First-principles data

compound & system & method & remark & Si-29 contact hyperfine constant [MHz] & axial spin-dipolar term b of the ²⁹Si A-tensor (A∥ = a$_{iso}$ + 2b) [MHz] \\
\hline
4H-SiC & pair made of Si-site Al and a C self-interstitial, 4H polytype, charge 0, spin 1/2, on the quasi-cubic site of Si, about Cs symmetry, nucleus: Si with 4 C at 1.80 to 1.86 Å, 1.8 Å from the atom with the most spin, mean of 2 alike & r2SCAN on HSE06 geometries & the isotropic part lacks core polarization & -92.5 & -11.6 \\
Si-I & pair made of substitutional Au and a C interstitial, charge 0, spin 3/2, about Cs symmetry, nucleus: Si with 3 Si at 2.38 to 2.39 Å and 1 Au at 2.53 Å, 5.66 Å from the atom with the most spin & r2SCAN on HSE06 geometries & a state with opposed spins is lower; the ground state is unsure; rough, as it's sensitive to the k-mesh; the isotropic part lacks core polarization & -12.0 & -2.14 \\